First-principles data

| Compound | System | Method | Remark | Result |
|---|---|---|---|---|
| reaction Mo(PhMe)2* → Mo(cyclo[C(CH2)CHCHCHCHCH])(PhMe)* + H* on Mo(110) precovered with 9.1 O per nm² | simulation cell of 1.75 nm² in the surface plane | rev-vdW-DF2 | this method missed its lab check on clean surfaces' barriers; the barrier may be too high, as the path starts above the reactants' lowest state; the layer rearranges into a higher form than its reference, and a lower one may exist | reverse activation barrier from the separately adsorbed products 2.66 eV |
| the reaction CH3CH2I* → C2H5* + I* on Rh(111) precovered with 3.0 CH2CHCH2 per nm² | 1.01 nm² cell | RPBE//rev-vdW-DF2 | - | reverse activation barrier from the separately adsorbed products 1.66 eV; energy of the transition state less that on the clean surface, both relative to the gas 0.93 eV |
| dissociation of adsorbed SiHCl<sub>3</sub> into SiHCl<sub>2</sub>* and Cl* on the Ru/Si-terminated (110) surface of CsCl-type RuSi at an extra Si precoverage of 14.4 nm⁻² | simulation cell of 0.97 nm² in the surface plane | RPBE//rev-vdW-DF2 | the surface itself rearranges | reverse activation barrier from the separately adsorbed products 1.46 eV; energy of the transition state relative to the gas-phase reactant 1.20 eV |
| N<sub>2</sub>_ads → 2 N_ads on Ir(211) (NH precoverage = 9.1 nm⁻²) | simulation cell of 1.09 nm² in the surface plane | rev-vdW-DF2 | this method missed its lab check on clean surfaces' barriers; the barrier may be too high, as the path starts above the reactants' lowest state | reverse activation barrier from the separately adsorbed products 0.91 eV; energy of the transition state relative to the gas-phase reactant 2.15 eV; energy of the transition state less that on the clean surface, both relative to the gas 1.64 eV |
| H elimination from adsorbed Si<sub>3</sub>H<sub>8</sub> to adsorbed SiH<sub>3</sub>SiH<sub>2</sub>SiH<sub>2</sub> on Si-terminated PtSi(011) (lattice axes b < a < c) carrying 5.1 F/nm² | simulation cell of 1.58 nm² in the surface plane | rev-vdW-DF2 | this method missed its lab check on clean surfaces' barriers | reverse activation barrier from the separately adsorbed products 0.36 eV |
| the reaction SiHCl3* → SiHCl2* + Cl* on Co/Si-terminated CoSi(100) precovered with 3.4 CH2CHCH2 per nm² | 1.17 nm² cell | RPBE//rev-vdW-DF2 | the layer rearranges into a higher form than its reference, and a lower one may exist; the barrier may be too high, as the path starts above the reactants' lowest state; the barrier may be too low, as DFT didn't follow the whole path | reverse activation barrier from the separately adsorbed products 0.90 eV |
| surface step Ru(cyclo[CH<sub>2</sub>CHCHCHCHCH])* → Ru* + cyclo[CH<sub>2</sub>CHCHCHCHCH]* on O-precovered Ru(10-15) (11.8 O nm⁻²) | simulation cell of 1.35 nm² in the surface plane | optB88-vdW//rev-vdW-DF2 | the same calculation in rev-vdW-DF2 missed its lab check on clean surfaces' barriers; the layer rearranges into a higher form than its reference, and a lower one may exist; an adsorbed state may be short-lived; the barrier may be too high, as the path starts above the reactants' lowest state; the search may have missed a lower arrangement of the layer; a lower path may have been missed; only an estimate, as no saddle converged | reverse activation barrier from the separately adsorbed products 1.48 eV |
| the reaction Si3H8* → SiH3SiH2* + SiH3* on Si-terminated Mo3Si(110) precovered with 14.8 F per nm² | 1.35 nm² cell | RPBE//rev-vdW-DF2 | the surface itself rearranges; the layer rearranges into a higher form than its reference, and a lower one may exist; the layer rearranges into a lower form than its reference; the layer has a lower arrangement that the search missed; counts from the reactant's rearranged layer; the top may be too high, as its layer is in a higher form than the reactant's; may include a further rebuilding of the surface; the barrier may be too low, as DFT didn't follow the whole path; an earlier saddle may be higher | reverse activation barrier from the separately adsorbed products 3.19 eV |